First-principles data

- diamond cubic Si, pair made of an interstitial Ni atom and substitutional Zn, charge 0, spin 1, about C3v symmetry, nucleus: Si with 4 Si at 2.34 to 2.36 Å, 4.92 Å from the atom with the most spin, mean of 3 alike: DD-PBE0 on HSE06 geometries (remark: the ground state is unsure) net spin on the atom (in its Voronoi cell) 0.025 electrons
- hydroxylated monoclinic HfO2(-111), with 2.3 terminal OH, 2.3 bridging OH and 2.3 H2O per nm², N atom (in C6H18N3Sn; bonded to 2 C and Sn, and to Hf of the surface) of the adsorbed product of the step O-H* + Sn(NMe2)4 → O-Sn(NMe2)3* + HNMe2, coverage 0.76 per nm²: HSE06 ΔSCF on r2SCAN+rVV10 geometries (remark: not checked against measurements; the product may have lower forms) core-level N 1s binding-energy shift (relative to N bonded to 2 C and Sn in gaseous Sn(NMe2)4) -0.33 eV
- wurtzite BeO, Sc substitutional on Be: DD-RSH-CAM (remark: this method missed its lab check on levels) emission width at 300 K (hole capture at charge 0) 0.85 eV
- α-cristobalite SiO$_{2}$(101) surface with 4.9 single silanol groups/nm², reaction O-H* + BF3 → O-BF2* + HF (first ligand exchange), calculated in a cell of 1.63 square nanometers: r2SCAN+rVV10 (remark: charges from the smooth valence density) Bader charge of the reacting B atom at the transition state 2.48 e, Bader charge of the reacting F atom at the transition state -0.83 e
- amorphous W$_{64}$B$_{20}$N$_{16}$ with one added Zn atom, relaxed from the largest voids, site-averaged: r2SCAN meta-GGA (remark: a learned potential made the glass) Bader charge of Zn (at the easiest hop's saddle) 0.21 e, Bader volume of Zn (at the easiest hop's saddle) 11.3 Å³, magnetic moment of Zn (at the easiest hop's saddle) 0 μB, distance from Zn to its nearest atom (at the easiest hop's saddle) 1.99 Å
- amorphous Al$_{2}$O$_{3}$ with an amorphous HfO$_{2}$ overlayer, interstitial H (charge +1; 1.9 Å into the amorphous Al2O3 from the interface; nearest its centre are H at 0.0 Å, O at 1.0 Å and O at 2.3 Å) in a stack: PBEsol on HSE06 geometries (remark: atoms' shifts narrowly missed their lab check; one small model of the interface) initial-state Hf 4f binding-energy shift caused by the defect (one atom 3.3 Å from the defect's centre) 0.21 eV, initial-state O 1s binding-energy shift caused by the defect (one atom 3.4 Å from the defect's centre) 0.16 eV
- Si$_{2}$H$_{6}$* → 2 SiH$_{3}$* on Cl-precovered Rh(211) (5.6 Cl/nm²), 1.07 nm² of surface per periodic cell: harmonic transition-state theory on r2SCAN+rVV10//rev-vdW-DF2 (remark: the same calculation in rev-vdW-DF2 missed its lab check on clean surfaces' barriers; an adsorbed state may be short-lived; the path may rise further; only an estimate, as no saddle converged; the slab's lower magnetic state isn't used) log10 of the backward rate constant in s⁻¹ (300 °C, per site at unit coverages) -29.9
- MoP (P-6m2), freestanding 3.02-nm-thick (0001)-oriented thin film, 19 atomic planes, Mo termination on each side, ordered H adsorption on the top surface at 5.5 atoms nm⁻², [1-100] transport at 300 K: r2SCAN meta-GGA (remark: not checked against measurements) ballistic conductance per width 21.2 G₀/nm, ballistic conductance per cross-sectional area 0.544 ×10¹⁵ S/m², ratio to the bulk's ballistic conductance per area 0.917, ratio to the bulk's conductivity (at the same constant relaxation time) 0.638, ratio to the clean film's ballistic conductance (along the same crystal direction) 0.939